Electron self-trapping in tungstenite (tungsten disulfide) (space group P63/mmc) was studied in r2SCAN+rVV10 (remark: no self-trapped carrier was found), where its stabilisation energy of the self-trapped state equals 0.00 eV.

Within r2SCAN+rVV10, PuPS4 (space group P-1) is found to have a calculated band-gap energy of 0.7 eV.